Calculated properties

gas-phase reaction Rh(iPr-amd)(chd) + NH3 → Rh(NH2)(chd) + HiPr-amd, chd: 1,3-cyclohexadiene, iPr-amd: N,N'-diisopropylacetamidinato; transition-state theory on ωB97M-V//PBE0-D3(BJ) (remark: not checked against measurements; the saddle lies below the separated products; the barrier from the reactants' complex may be much higher); log10 of the reaction frequency per molecule (s⁻¹) in 100 Pa of co-reactant at 300 °C: -0.9; log10 of the reaction frequency per molecule (s⁻¹) in 100 Pa of co-reactant at 400 °C: 0.6
gas-phase reaction Cu(Me-amd)2 + H2O → Cu(OH)(Me-amd) + HMe-amd, Me-amd: N,N'-dimethylacetamidinato; transition-state theory on ωB97M-V//PBE0-D3(BJ) (remark: not checked against measurements; the saddle lies below the separated products; the reactants first form a complex; the barrier from the reactants' complex may be much higher); log10 of the reaction frequency per molecule (s⁻¹) in 100 Pa of co-reactant at 200 °C: 2.4; log10 of the reaction frequency per molecule (s⁻¹) in 100 Pa of co-reactant at 300 °C: 2.5; log10 of the reaction frequency per molecule (s⁻¹) in 100 Pa of co-reactant at 400 °C: 2.5
the gas-phase reaction MoCl4(NCMe)2 + H2 → MoHCl3(NCMe)2 + HCl, NCMe: acetonitrile; transition-state theory on ωB97M(2)//PBE0-D3(BJ) (remark: not checked against measurements; oxidative addition wasn't searched); log10 of the reaction frequency per molecule (s⁻¹) in 100 Pa of co-reactant at 200 °C: -10.8; log10 of the reaction frequency per molecule (s⁻¹) in 100 Pa of co-reactant at 300 °C: -8.2; log10 of the reaction frequency per molecule (s⁻¹) in 100 Pa of co-reactant at 400 °C: -6.3
gas-phase reaction Ir(iPr-amd)(CO)2 + NH3 → Ir(NH2)(CO)2 + HiPr-amd, iPr-amd: N,N'-diisopropylacetamidinato; transition-state theory on PBE0-D3(BJ) (remark: not checked against measurements; the saddle lies below the separated products; the barrier from the reactants' complex may be much higher); log10 of the reaction frequency per molecule (s⁻¹) in 100 Pa of co-reactant at 300 °C: -2.6; log10 of the reaction frequency per molecule (s⁻¹) in 100 Pa of co-reactant at 400 °C: -0.8
the gas-phase reaction RuBr3 + NH3 → RuBr2(NH2) + HBr; transition-state theory on CCSD(T)//PBE0-D3(BJ) (remark: not checked against measurements; the program warned about an electronic state; the products need a change of spin; the barrier from the reactants' complex may be much higher); log10 of the reaction frequency per molecule (s⁻¹) in 100 Pa of co-reactant at 200 °C: -3.1; log10 of the reaction frequency per molecule (s⁻¹) in 100 Pa of co-reactant at 300 °C: -2.0; log10 of the reaction frequency per molecule (s⁻¹) in 100 Pa of co-reactant at 400 °C: -1.2
gas-phase reaction Sc(OEt)3 + H2O → Sc(OH)(OEt)2 + EtOH; transition-state theory on PBE0-D3(BJ) (remark: not checked against measurements; the saddle lies below the separated products; the reactants first form a complex; the barrier from the reactants' complex may be much higher); log10 of the reaction frequency per molecule (s⁻¹) in 100 Pa of co-reactant at 200 °C: 6.8
gas-phase reaction TiEt4 + H2S → TiEt3(SH) + C2H6; transition-state theory on ωB97M-V//PBE0-D3(BJ) (remark: not checked against measurements; the barrier from the reactants' complex may be much higher); log10 of the reaction frequency per molecule (s⁻¹) in 100 Pa of co-reactant at 200 °C: -2.9; log10 of the reaction frequency per molecule (s⁻¹) in 100 Pa of co-reactant at 300 °C: -2.2; log10 of the reaction frequency per molecule (s⁻¹) in 100 Pa of co-reactant at 400 °C: -1.7
the gas-phase reaction Y(OMe)3 + NH3 → Y(NH2)(OMe)2 + MeOH; transition-state theory on CCSD(T)//ωB97M-V (remark: not checked against measurements; the saddle lies below the separated products; the reactants first form a complex; the barrier from the reactants' complex may be much higher); log10 of the reaction frequency per molecule (s⁻¹) in 100 Pa of co-reactant at 200 °C: -1.1; log10 of the reaction frequency per molecule (s⁻¹) in 100 Pa of co-reactant at 300 °C: 0.5; log10 of the reaction frequency per molecule (s⁻¹) in 100 Pa of co-reactant at 400 °C: 1.6